Computed values

According to r2SCAN+rVV10, CdZn₄Te₄S (space group I4̄) (remark: doubtful: it includes the strain energy of another functional's geometry) has an energy of formation of -0.6 eV per atom.